Within rev-vdW-DF2, MoOCl4 adsorbed on Si-terminated Mo3Si(110) precovered with 5.9 CH3 per nm² (1.35 nm² cell) (remark: the layer rearranges into a higher form than its reference, and a lower one may exist) is found to have a q_ads (Bader) of -1.24 e, a work function change upon adsorption, ΔΦ of 0.79 eV and an ω_max of the adsorbate (harmonic) of 977 cm-1.

Within rev-vdW-DF2, CH3CHOH adsorbed on Mo(110) with a precoverage of 2.9 (CH3)3CN nm⁻² (1.75 nm² cell) is found to have a q_ads (Bader) of -0.55 e, a work function change upon adsorption, ΔΦ of -0.19 eV and an ω_max of the adsorbate (harmonic) of 3504 cm-1.

Within rev-vdW-DF2, Ni(iPr-amd)2 adsorbed on Ni/Si-terminated NiSi(111) precovered with 3.9 CH3 per nm² (1.54 nm² cell, iPr-amd: N,N'-diisopropylacetamidinate) (remark: an adsorbed state may be short-lived) is found to have a q_ads (Bader) of 0.15 e, a work function change upon adsorption, ΔΦ of -0.40 eV and an ω_max of the adsorbate (harmonic) of 3081 cm-1.

NH2(ads) on Ir(211) precovered with cyclopentadienyl (Cp) groups at 1.6 per nm² (1.82 nm² cell) was studied in rev-vdW-DF2, where its q_ads (Bader) equals -0.25 e, its work function change upon adsorption, ΔΦ equals -0.23 eV and its ω_max of the adsorbate (harmonic) equals 3452 cm-1.

Within rev-vdW-DF2, CHCN adsorbed on the Al-terminated NiAl(100) surface is found to have a q_ads (Bader) of -1.80 e, a Δφ on adsorption at 1.0 nm² per adsorbate of -0.23 eV and an ω_max of the adsorbate (harmonic) of 3096 cm-1.

W(CH3)6 on the Si-terminated tetragonal WSi2(112) surface at an initial I coverage of 4.8 atoms/nm² (1.24 nm² cell) was studied in rev-vdW-DF2, where its q_ads (Bader) equals -0.02 e, its work function change upon adsorption, ΔΦ equals 0.08 eV and its ω_max of the adsorbate (harmonic) equals 3048 cm-1.

SiH2CH3 adsorbed on Si-terminated PtSi(011) (axes b < a < c) precovered with 5.1 F per nm² (1.58 nm² cell) was studied in rev-vdW-DF2, where its q_ads (Bader) equals 0.44 e, its work function change upon adsorption, ΔΦ equals -0.25 eV and its ω_max of the adsorbate (harmonic) equals 3068 cm-1.

CH2C(CH)NCCHN on Co/Si-terminated CoSi2(110) was studied in rev-vdW-DF2, where its q_ads (Bader) equals -3.50 e, its Δφ on adsorption at 1.21 nm² per adsorbate equals -0.52 eV and its ω_max of the adsorbate (harmonic) equals 3044 cm-1.

Within r2SCAN+rVV10, SiH2(NHtBu)2 adsorbed on bare Cu2O(111) (coverage 0.81 per nm², intact) (remark: at best metastable, as a reacted form is lower in r2SCAN+rVV10) is found to have an adsorbate net charge from Bader analysis of 0.10 e and a ΔE_vac on adsorption of -1.03 eV.

Within r2SCAN+rVV10, trisilylamine adsorbed on bare bixbyite Y2O3(111) (coverage 0.52 per nm², intact) (remark: at best metastable, as a reacted form is lower in r2SCAN+rVV10) is found to have an adsorbate net charge from Bader analysis of -0.01 e and a ΔE_vac on adsorption of 0.27 eV.

HCOOH on anatase TiO2(101) fluorinated to 5.2 nm⁻² terminal F plus 5.2 nm⁻² bridging F (coverage 0.86 per nm², intact) was studied in r2SCAN+rVV10, where its adsorbate net charge from Bader analysis equals 0.11 e and its ΔE_vac on adsorption equals -0.72 eV.

COOH on Ru(10-15) precovered with C6H10 (2,3-dimethylbutadiene) at 1.2 per nm² (1.69 nm² cell, dmbd: 2,3-dimethylbutadiene) was studied in rev-vdW-DF2, where its q_ads (Bader) equals -0.45 e, its work function change upon adsorption, ΔΦ equals 0.19 eV and its ω_max of the adsorbate (harmonic) equals 3515 cm-1.